Calculated properties

1. gas-phase reaction AlCl2(NHMe) → AlCl2 + NHMe: CCSD(T)//PBE0-D3(BJ) (remark: not checked against measurements) bond dissociation enthalpy at 298 K 419.3 kJ/mol
2. the gas-phase reaction SiMe3(NC4H8) → SiMe3 + NC4H8, NC4H8: pyrrolidino: ωB97M(2)//PBE0-D3(BJ) (remark: not checked against measurements) bond dissociation enthalpy at 298 K 400.4 kJ/mol
3. gas-phase reaction LaCp3(OH2) → LaCp3 + H2O: ωB97M-V//PBE0-D3(BJ) (remark: not checked against measurements) bond dissociation enthalpy at 298 K 57.0 kJ/mol, Gibbs energy of reaction at 298 K and 1 bar 23 kJ/mol, Gibbs energy of reaction at 500 K and 1 bar -1 kJ/mol, Gibbs energy of reaction at 700 K and 1 bar -24 kJ/mol
4. the gas-phase reaction GeCl(NH2)3 → GeCl(NH2)2 + NH2: CCSD(T)//PBE0-D3(BJ) (remark: not checked against measurements) bond dissociation enthalpy at 298 K 368.6 kJ/mol
5. gas-phase reaction B(vinyl)Cl2 → BCl2 + vinyl: ωB97M(2)//PBE0-D3(BJ) (remark: not checked against measurements) bond dissociation enthalpy at 298 K 493.4 kJ/mol
6. the gas-phase reaction Zr(nPr)(OMe)3 → Zr(OMe)3 + nPr: r2SCAN-D4//PBE0-D3(BJ) (remark: not checked against measurements) bond dissociation enthalpy at 298 K 253.7 kJ/mol
7. gas-phase reaction AuMe(PMe3) → AuMe + PMe3: ωB97M(2)//PBE0-D3(BJ) (remark: this method missed its lab check) bond dissociation enthalpy at 298 K 198.6 kJ/mol
8. gas-phase reaction RhCp(CO)(PMe3) → RhCp(PMe3) + CO: CCSD(T)//PBE0-D3(BJ) (remark: not checked against measurements; a ground state's spin is unsure) bond dissociation enthalpy at 298 K 257.0 kJ/mol
9. gas-phase reaction Pt(CO)2 → Pt(CO) + CO: CCSD(T)//PBE0-D3(BJ) (remark: not checked against measurements) bond dissociation enthalpy at 298 K 191.0 kJ/mol
10. gas-phase reaction AsMe2Et → AsMe2 + Et: ωB97M(2)//PBE0-D3(BJ) bond dissociation enthalpy at 298 K 268.8 kJ/mol
11. the gas-phase reaction BCl2(OPh) → BCl2 + OPh: ωB97M-V//PBE0-D3(BJ) (remark: not checked against measurements) bond dissociation enthalpy at 298 K 488.5 kJ/mol, Gibbs energy of reaction at 298 K and 1 bar 435 kJ/mol, Gibbs energy of reaction at 500 K and 1 bar 397 kJ/mol, Gibbs energy of reaction at 700 K and 1 bar 359 kJ/mol
12. gas-phase reaction SiMe3(OiPr) → SiMe2(OiPr) + Me: ωB97M-V//PBE0-D3(BJ) bond dissociation enthalpy at 298 K 399.2 kJ/mol, Gibbs energy of reaction at 298 K and 1 bar 349 kJ/mol, Gibbs energy of reaction at 500 K and 1 bar 314 kJ/mol, Gibbs energy of reaction at 700 K and 1 bar 280 kJ/mol
13. gas-phase reaction AlH2Et → AlHEt + H: r2SCAN-D4//PBE0-D3(BJ) (remark: not checked against measurements) bond dissociation enthalpy at 298 K 337.0 kJ/mol
14. the gas-phase reaction ZnCl2(NH3) → ZnCl2 + NH3: ωB97M(2)//PBE0-D3(BJ) (remark: not checked against measurements) bond dissociation enthalpy at 298 K 84.2 kJ/mol
15. gas-phase reaction Cu(hfac)2(CO) → Cu(hfac)2 + CO, hfac: hexafluoroacetylacetonato: ωB97M-V//PBE0-D3(BJ) (remark: this method missed its lab check; a ligand is only loosely held) bond dissociation enthalpy at 298 K 14.4 kJ/mol, Gibbs energy of reaction at 298 K and 1 bar -19 kJ/mol, Gibbs energy of reaction at 500 K and 1 bar -45 kJ/mol, Gibbs energy of reaction at 700 K and 1 bar -70 kJ/mol
16. gas-phase reaction ReBr(CO)5 → ReBr(CO)4 + CO: PBE0-D3(BJ) (remark: not checked against measurements) bond dissociation enthalpy at 298 K 134.8 kJ/mol, reaction entropy at 298 K and 1 bar 160 J/(mol K)
17. gas-phase reaction CH3 → CH2 + H: ωB97M-V//PBE0-D3(BJ) bond dissociation enthalpy at 298 K 462.4 kJ/mol, Gibbs energy of reaction at 298 K and 1 bar 428 kJ/mol, Gibbs energy of reaction at 500 K and 1 bar 404 kJ/mol, Gibbs energy of reaction at 700 K and 1 bar 379 kJ/mol
18. gas-phase reaction Si(GeH3)F3 → SiF3 + GeH3: ωB97M(2)//PBE0-D3(BJ) bond dissociation enthalpy at 298 K 332.6 kJ/mol
19. the gas-phase reaction Mo(C4H6)(CO)4 → Mo(CO)4 + butadiene, C4H6: butadiene: ωB97M(2)//PBE0-D3(BJ) (remark: not checked against measurements) bond dissociation enthalpy at 298 K 231.0 kJ/mol
20. the gas-phase reaction WBr2 → WBr + Br: PBE0-D3(BJ) (remark: a ground state's spin is unsure) bond dissociation enthalpy at 298 K 372.9 kJ/mol, reaction entropy at 298 K and 1 bar 113 J/(mol K)
21. gas-phase reaction HfCp(NEtMe)3 → HfCp(NEtMe)2 + NEtMe: r2SCAN-D4//PBE0-D3(BJ) (remark: not checked against measurements) bond dissociation enthalpy at 298 K 347.4 kJ/mol
22. the gas-phase reaction MoO2Cl2(NCMe) → MoO2Cl2 + MeCN, NCMe: acetonitrile: r2SCAN-D4//PBE0-D3(BJ) (remark: this method missed its lab check) bond dissociation enthalpy at 298 K 32.5 kJ/mol
23. gas-phase reaction Ru(PhEt)(tBu-dad) → Ru(tBu-dad) + PhEt, PhEt: ethylbenzene, tBu-dad: 1,4-di-tert-butyl-1,4-diazabutadiene: r2SCAN-D4//PBE0-D3(BJ) (remark: not checked against measurements; the program warned about an electronic state; a ground state's spin is unsure) bond dissociation enthalpy at 298 K 288.5 kJ/mol
24. gas-phase reaction MoO2 → MoO + O: r2SCAN-D4//PBE0-D3(BJ) (remark: not checked against measurements) bond dissociation enthalpy at 298 K 642.4 kJ/mol